Simulation summary

r2SCAN gives BaMgAg2Al [No. 119] (+1% strain along [110], no Poisson relaxation) an average nearest-neighbour interatomic distance of 2.906 Å, a minimum first-shell coordination distance d_min of Ag of 2.748 Å and a largest Ag–ligand distance in the first coordination shell of 3.015 Å. LDA gives Tl4Ga4SeSTe6 [No. 6] (remark: doubtful: it includes the strain energy of another functional's geometry) an E_form of -0.25 eV/atom.